First-principles data

Compound  Space group  Case  Method  Remark  Harmonic mean of the directional hole effective masses [m_0]
cesium bismuth tantalum chloride Cs₄BiTaCl₁₂  R-3m, rhombohedral  biaxial ε∥ = +0.5%, (0001) plane  PW91  -  3.464
CdIn₂GeO₆  R3, rhombohedral  -  GGA-PBEsol  doubtful  2.000